Q: What does HSE06 give for In5Al3Sb8 (Cm)?
A: The calculated width of the largest electronic gap close to E_F is 0.862 eV and the calculated HOMO-LUMO energy gap ΔE_HL is 0.862 eV.

Q: What does r2SCANh give for a neutral aluminum antisite on the gallium site (site 2 of 2) in ordered Ga1.5Al0.5NP (Amm2, no. 38) (supercell of 32 atoms)?
A: The calculated width of the largest electronic gap close to E_F is 0.457 eV and the calculated HOMO-LUMO energy gap ΔE_HL is 0.457 eV.

Q: What does HSE06 give for ReSc6O12 (R-3, no. 148)?
A: The calculated width of the largest electronic gap close to E_F is 1.825 eV, the calculated HOMO-LUMO energy gap ΔE_HL is 1.586 eV and the maximum atom-resolved spin moment is 0.549 Bohr magnetons.

Q: What does HSE06+D3(BJ) give for a selenium-for-iodine substitution (site 3 of 3) in LuSbI6 (C2, no. 5) (site fraction 1/24)?
A: The calculated width of the largest electronic gap close to E_F is 2.325 eV, the cell spin magnetic moment is 1 Bohr magnetons and the maximum atom-resolved spin moment is 0.506 Bohr magnetons.